HSE06 on r2SCAN geometries predicts that an O atom (bonded to 2 In and 2 Zn; 2.83 Å from the defect) at interstitial H (charge -1; as H on metal; nearest metals Zn at 1.6 Å, Zn at 1.7 Å, Zn at 2.4 Å, Zn at 2.5 Å and In at 3.1 Å) in amorphous indium zinc oxide with an atomic In:Zn ratio of 1:5 (remark: such values missed their lab check; a learned potential made the glass; usually not the lowest form at this charge) has a quadrupole coupling C_Q of ¹⁷O of 3.20 MHz.

LAK on r2SCAN geometries gives an In atom (bonded to 5 O; 3.84 Å from the defect) at interstitial H (charge -1; as a hydroxyl; nearest metals Zn at 2.5 Å, Zn at 2.7 Å, In at 2.8 Å, In at 2.8 Å and In at 2.9 Å) in amorphous indium zinc oxide with an atomic In:Zn ratio of 5:1 (remark: such values missed their lab check, which had only other elements; a learned potential made the glass; it may ionize in a larger cell; metals trap two of the electrons, and in HSE06 such forms are almost never as stable as charge +1; the sign means little, as η is near 1) a quadrupole coupling C_Q of ¹¹⁵In of 144 MHz.

PBE0-D3(BJ)/SMD//B3LYP-D4 predicts that the aqueous cleavage of the Ge-H bond of Ge(GeH3)3-H (a cluster model of germanium) by acid hydrolysis with H3O⁺ (3 further explicit waters, etchant at 1 mol/L, direct path with no adduct) (remark: this method missed its lab check; the change with temperature is unreliable; ωB97M-V's barriers for Ge and SiGe are far above those from measured etch rates) has a log10 of the Eyring rate per bond in s⁻¹ (80 °C, 1 mol/L of etchant) of -9.7 and a log10 of the Eyring rate per bond in s⁻¹ (160 °C, 1 mol/L of etchant) of -7.1.

DD-PBE0 on HSE06 geometries predicts that a Zn–C defect pair (Zn_{Ga}–C_{O}) in beta-Ga₂O₃ (q = 0, S = 1/2, Ga site (4 O neighbors, d_avg = 1.84 Å) and O site (3 Ga neighbors, d_avg = 1.87 Å), point group ~C1) has a net spin on all the C atoms of 0.66 electrons, a net spin on all the Ga atoms of 0.04 electrons, a net spin on all the O atoms of 0.20 electrons and a net spin on all the Zn atoms of 0.10 electrons.

LAK on r2SCAN geometries predicts that a Ga atom (neighbours O at 1.85, 1.86, 1.86 and 1.86 Å; nearest metal In at 2.97 Å; 3.5 Å from the defect) at an O vacancy holding one H (charge 0; as H on metal; the missing O was bonded to 1 In, 1 Ga and 1 Zn; nearest metals In at 2.1 Å, Zn at 2.1 Å, Ga at 3.0 Å, Ga at 3.5 Å and Zn at 3.7 Å) in low-density amorphous InGaZnO₄ (4.75 g/cm³) (remark: a learned potential made the glass; this form is never the stable one in HSE06) has a net s spin on the atom (in its PAW sphere) of 0.003 electrons, a net p spin on the atom (in its PAW sphere) of -0.001 electrons and a net d spin on the atom (in its PAW sphere) of 0.002 electrons.

TASK on r2SCAN geometries predicts that 4H-SiC:V (P63mc, 1.56% of Si sites, [V] = 7.6×10²⁰ cm⁻³) (uncharged dopants in a regular array, each on a quasi-cubic site next to 4 carbon atoms, r2SCAN lattice as before doping, mirror-only site symmetry, SOC ignored) (remark: not checked against measurements; another form is close in energy, and other methods may prefer it) has a mean energy of the minority-spin V d level in the conduction band (above the valence band edge) of 3.40 eV, a bottom of the minority-spin V d level in the conduction band (above the valence band edge) of 2.80 eV, a top of the minority-spin V d level in the conduction band (above the valence band edge) of 4.18 eV, a filling of the minority-spin V d level in the conduction band of 0.0 % and a share on V of the minority-spin V d level in the conduction band of 61 %.

HSE predicts that O on P's site next to Si on Ga's site in zinc-blende GaP [F-43m] (charge +1, spin 1/2, about Cs symmetry, nucleus: Ga with 4 P at 2.36 to 2.37 Å, 3.78 Å from the atom with the most spin, mean of 2 alike) (remark: this charge is never the stable one) has a net spin on the atom (in its Voronoi cell) of 0.016 electrons, a net s spin on the atom (in its PAW sphere) of 0.005 electrons, a net p spin on the atom (in its PAW sphere) of 0.007 electrons and a net d spin on the atom (in its PAW sphere) of 0.003 electrons.

LC-ωPBE-D3(BJ)/SMD//B3LYP-D4 predicts that the aqueous cleavage of the Ge-O bond of GeCl(OH)2-OGeH3 (a cluster model of GeO2) by H3PO4 (3 further explicit waters, etchant at 1 mol/L, associative path) (remark: this method missed its lab check) has a Gibbs energy barrier at 25 °C (largest rise from the reactants or any minimum reached first) of 28.4 kJ/mol and a log10 of the Eyring rate per bond in s⁻¹ (25 °C, 1 mol/L of etchant) of 7.8.

r²SCAN gives Tc on the Zr site in monoclinic ZrO₂ (μ_tot(q = -3) = 2 μB, μ_tot(q = -4) = 1 μB, q = -4 in a metastable atomic configuration) (remark: one charge is never the lowest (negative U); the spin is unsure; one charge would lose its carrier to a band; the host also self-traps holes; such values missed their lab check) an emission width at 0 K (hole capture at charge -4) of 0.48 eV.

HSE gives interstitial O near the interface of SiO2 on Si(111) (0.7 Å into the Si from interface 2, bonded to 2 Si at charge 0, bonded to 2 Si at charge -2) (remark: one site in one model; its rebonding leaves an atom further out short of a bond; its depth differs with its charge) a net spin moment (charge state -2) of 0.00 μB, a length of the O atom's shortest bond, to Si (charge state -2) of 1.707 Å and an intrinsic atomic orbital (IAO) charge of the O atom (charge state -2) of -0.95 e.

DD-RSH-CAM gives Au on the Ge site in quartz-type GeO₂ (remark: a further charge may be stable; the carriers may be the host's own; a charge may not be stable) a highest stable charge of 4 e.

r²SCAN gives the 84 O atoms in amorphous gallium zinc oxide with an atomic Ga:Zn ratio of 1:2 (melt-quench model no. 4, without defects) (remark: not checked against measurements; a learned potential made the glass) a standard deviation over atoms of the initial-state O 1s shift of 0.30 eV, a lowest initial-state O 1s binding-energy shift (relative to their mean) of -0.69 eV and a highest initial-state O 1s binding-energy shift (relative to their mean) of 0.81 eV.

ωB97M-V//ωB97X-D3(BJ) predicts that the reaction SiH₃N(CH₃)₂ + H₂O₂ → SiH₂(N(CH₃)₂)(OOH) + H₂ in the gas phase has a reaction enthalpy at 298 K of -98.7 kJ/mol, a Gibbs energy of reaction at 100 °C and 1 bar of -80.7 kJ/mol, a Gibbs energy of reaction at 200 °C and 1 bar of -76.0 kJ/mol, a Gibbs energy of reaction at 300 °C and 1 bar of -71.5 kJ/mol and a Gibbs energy of reaction at 400 °C and 1 bar of -67.3 kJ/mol.

r2SCAN+rVV10 on r2SCAN geometries gives an extra Co atom in PSG with P:Si = 1:8 (most stable site in each amorphous cell, cell-averaged) (remark: not checked against measurements; the glass is a bond-switching model; charge or spin leaves the guest in some cells; an electronic state is unsure; inside a band) a transition level above valence band (+3/+2) of -1.36 eV.

LAK on r2SCAN geometries predicts that germanium-doped BAs (F-43m) with a dopant concentration of 5.7×10²⁰ atoms/cm³ (1.56% of the boron replaced) (periodically doped with neutral impurities, r2SCAN cell parameters from before doping, excluding SOC) (remark: the same calculation in HSE06 missed its lab check) has an optical effective mass (undoped host with as many electrons in rigid bands) of 0.335 m_e and a unscreened plasma energy (undoped host with as many electrons in rigid bands) of 1.53 eV.

HSE06 on r2SCAN geometries gives a Zn atom (with a share of the trapped electrons; neighbours O at 1.90, 2.03 and 2.11 Å; nearest metal Ga at 2.43 Å; 2.58 Å from the defect) at an O vacancy holding one H (charge -1; as H on metal; the missing O was bonded to 1 Ga and 3 Zn; nearest metals Zn at 1.7 Å, Zn at 1.9 Å, Ga at 2.2 Å, Zn at 2.6 Å and Ga at 3.2 Å) in amorphous gallium zinc oxide with an atomic Ga:Zn ratio of 1:1 (remark: such values missed their lab check; a learned potential made the glass; metals trap two of the electrons) a quadrupole coupling C_Q of ⁶⁷Zn of 35.1 MHz and a field-gradient asymmetry η of 0.66.